Task: estimate the r²SCAN-D4//ωB97X-D3(BJ) (ωB97X-V for some structures) result for the product-side complex on the gas-phase ligand-exchange pathway from WH3(O)Cl + SiH4 to WH4(O) + SiH3Cl (singlet) (remark: not checked against measurements).
Answer: enthalpy minus the summed enthalpies of the isolated reactants, all at 298 K 8.3 kJ/mol

Task: estimate the r²SCAN-D4//ωB97X-D3(BJ) result for the product complex (PC) for the abstraction MoOCl4(g) + GeH3(g) → MoOCl3(g) + GeH3Cl(g) (doublet) (remark: not checked against measurements).
Answer: enthalpy minus the summed enthalpies of the isolated reactants, all at 298 K -207.4 kJ/mol

Task: estimate the PW6B95-D3(BJ)//ωB97X-D3(BJ) result for the gas-phase complex formed between RhCl(CO)2 and CH3C(O)OH before protolysis releases HCl and leaves Rh(CH3C(O)O)(CO)2 (singlet) (remark: not checked against measurements).
Answer: enthalpy minus the summed enthalpies of the isolated reactants, all at 298 K -133.1 kJ/mol

Q: What does PW6B95-D3(BJ)//ωB97X-D3(BJ) give for an intermediate of the gas-phase protolysis PtF6 + HBr → PtBrF5 + HF (triplet, whose only reacting bonds are the old Pt-F and the new H-F) (remark: not checked against measurements; strong spin-orbit coupling is left out)?
A: The enthalpy minus the summed enthalpies of the isolated reactants, all at 298 K is -133.7 kJ/mol.

Q: What does PBE0-D3(BJ)//ωB97X-D3(BJ) give for the reactant complex (RC) of the protolysis Al(CH3)(OH)Cl(g) + H2O(g) → Al(OH)2Cl(g) + CH4(g) (singlet) (remark: not checked against measurements)?
A: The enthalpy minus the summed enthalpies of the isolated reactants, all at 298 K is -86.5 kJ/mol.

Task: estimate the ωB97M-V//ωB97X-D3(BJ) result for the product-side complex on the gas-phase ligand-exchange pathway from PtCl2(CO)2 + In(CH3)3 to Pt(CH3)Cl(CO)2 + In(CH3)2Cl (singlet) (remark: not checked against measurements).
Answer: enthalpy minus the summed enthalpies of the isolated reactants, all at 298 K -168.0 kJ/mol

Q: What does PW6B95-D3(BJ)//ωB97X-D3(BJ) give for the reactant complex of the gas-phase abstraction TaH3Cp2 + NH2 → TaH2Cp2 + NH3 (doublet) (remark: not checked against measurements; strong spin-orbit coupling is left out)?
A: The enthalpy minus the summed enthalpies of the isolated reactants, all at 298 K is -16.0 kJ/mol.

Q: What does r²SCAN-D4//ωB97X-D3(BJ) give for the reactant complex of the gas-phase abstraction Ru(Me-amd)2(CO)2 + CH3 → Ru(CH3NC(CH3)NCH2)(Me-amd)(CO)2 + CH4 (doublet; Me-amd: N,N'-dimethylacetamidinate) (remark: not checked against measurements)?
A: The enthalpy minus the summed enthalpies of the isolated reactants, all at 298 K is -5.4 kJ/mol.

Task: estimate the ωB97M-V//ωB97X-D3(BJ) result for the reactant complex (RC) of the protolysis SiF4(g) + (CH3)3CNH2(g) → SiF3NHC(CH3)3(g) + HF(g) (singlet) (remark: not checked against measurements).
Answer: enthalpy minus the summed enthalpies of the isolated reactants, all at 298 K -42.7 kJ/mol

Task: estimate the PW6B95-D3(BJ)//ωB97X-D3(BJ) result for an intermediate of the gas-phase ligand exchange Ni(CH2CHCH2)Cp + SiH2I2 → NiCpI + SiH2ICH2CHCH2 (singlet, whose only reacting bonds are the old Ni-C and the new Ni-I) (remark: not checked against measurements).
Answer: enthalpy minus the summed enthalpies of the isolated reactants, all at 298 K 25.6 kJ/mol

Q: What does PW6B95-D3(BJ)//ωB97X-D3(BJ) give for the reactant complex of the gas-phase abstraction Ir(MeCp)(chd) + F → Ir(cyclo[CH2CHCHCHCHCH])(MeCp) + HF (doublet; chd: 1,3-cyclohexadiene) (remark: not checked against measurements)?
A: The enthalpy minus the summed enthalpies of the isolated reactants, all at 298 K is -214.7 kJ/mol.

Q: What does r²SCAN-D4//ωB97X-D3(BJ) give for the pre-abstraction complex for RuCl2(CO)3 + CH3 → RuCl(CO)3 + CH3Cl (gas phase) (doublet) (remark: not checked against measurements)?
A: The enthalpy minus the summed enthalpies of the isolated reactants, all at 298 K is -50.2 kJ/mol.